Calculated properties

With HSE06@PBE, we obtain for a 2D sheet of PtSSe (remark: doubtful) an ionization potential of 6.61 eV. With HSE06@PBE, we obtain for a 2D sheet of ordered GaSe$_{0.5}$S$_{0.5}$ (strained +2% along both in-plane axes) (remark: doubtful) an ionization potential of 6.31 eV. With PBE+D3(BJ), we obtain for a 2D sheet of CdInAlTe$_{4}$ an ionization potential of 4.51 eV. Calculations on a 2D sheet of ordered PbS$_{0.5}$Se$_{0.5}$ (uniaxial strain of -1% in the sheet plane, transverse to the shortest primitive vector) with PBEsol (remark: doubtful) yield an ionization potential of 4.23 eV. Calculations on a 2D sheet of PtZrS$_{4}$ with PBEsol yield an ionization potential of 6.00 eV. Calculations on a 2D sheet of SnBiInTe$_{4}$ with TPSS (remark: doubtful) yield an ionization potential of 4.89 eV. Calculations on a 2D sheet of ordered HfS$_{1.5}$Se$_{0.5}$ with revTPSS yield an ionization potential of 6.14 eV. Calculations on a sheet of TlGaTe2 (+0.75% uniaxial strain in its plane, at right angles to a shortest lattice vector) with PBEsol (remark: doubtful) yield an ionization potential of 4.74 eV. With rev-vdW-DF2, we obtain for a 2D sheet of NaSbSeTe (+2.4% uniaxial strain along the shortest lattice vector, other dimensions fixed) an ionization potential of 5.17 eV. With PBEsol, we obtain for a 2D sheet of MgAl$_{2}$H$_{8}$ (strained +1% along both in-plane axes) an ionization potential of 7.71 eV. With PBEsol, we obtain for a 2D sheet of BiSbS$_{3}$ (strained +2.4% along both in-plane axes) (remark: doubtful) an ionization potential of 6.15 eV. With HSE06@PBE, we obtain for a sheet of GeSe an ionization potential of 4.74 eV. Calculations on a sheet of SbInSe2Te (+2% biaxial strain in its plane) with PBE+D3 yield an ionization potential of 5.45 eV. Calculations on a 2D sheet of AuBr with PBE yield an ionization potential of 5.48 eV. Calculations on a 2D sheet of SnPt$_{2}$SSe$_{5}$ (uniaxial strain of -0.5% in the sheet plane, transverse to the shortest primitive vector) with PBEsol (remark: doubtful) yield an ionization potential of 5.60 eV. Calculations on a 2D sheet of Tl$_{4}$O$_{3}$ (strained -2% along both in-plane axes) with PBEsol yield an ionization potential of 4.40 eV.